| Crystal | Space group | System | Method | Remark | Result |
|---|---|---|---|---|---|
| Ti4CuGaN2 | P-6m2 | - | PET-OMat-S (machine-learned potential) | - | ΔHf -1.09 eV atom⁻¹ |
| Ge6Si5C | Pm | - | HSEsol | - | density of states within about 0.4 eV of the Fermi energy 0.029 states/eV per atom |
| V2W6CN7 | P3m1 | - | MACE-MPA-0 (machine-learned potential) | - | bulk modulus K 385 GPa |
| CsK2Br3 | Immm | neutral Cs antisite on the K site, 30-atom cell, from the pure elements | DFT-LDA | - | E_f -0.05 eV |
| PuSi | Pnma | - | PBEsol+SOC | - | calculated Eg 0.00 eV |
| W4Mo4Cr | Fmmm | - | MACE-MPA-0 (machine-learned potential) | - | mean atomic volume 15.5 A^3/atom |
| SrIr2In2 | I4/mmm | Ge substituting for In, 1 in 10 | r²SCAN+SOC | doubtful: it includes the strain energy of another functional's geometry | energy of substitution -0.24 eV |
| TiSi2-type RuAl2 | - | - | MACE-MPA-0 (machine-learned potential) | - | ΔHf -0.67 eV atom⁻¹ |